At the r2SCAN+rVV10 with HSE06 band edges level, R-3m CaCN2(11-20) on F-43m CdS(110) shows a ΔEv (CaCN2 relative to CdS) of -0.0331 eV and a ΔEc (CaCN2 relative to CdS) of 2.71 eV.
According to r2SCAN+rVV10 with HSE06 band edges, P-31m PbSb2O6(11-20) on R-3c Al2O3(01-12), fit 2 has a ΔEv (PbSb2O6 relative to Al2O3) of 0.935 eV and a ΔEc (PbSb2O6 relative to Al2O3) of -4.05 eV.
At the r2SCAN+rVV10 with HSE06 band edges level, BaSi2O5(100) with a NaTmS2(10-11) overlayer, fit 2 (remark: 4f levels left out) shows a ΔEv (NaTmS2 relative to BaSi2O5) of 1.59 eV and a ΔEc (NaTmS2 relative to BaSi2O5) of -1.93 eV.
At the r2SCAN+rVV10 with HSE06 band edges level, Fm-3m BaF2(111) on Pmn21 Ag3AsS4(010) shows a ΔEv (BaF2 relative to Ag3AsS4) of -3.15 eV and a ΔEc (BaF2 relative to Ag3AsS4) of 4.10 eV.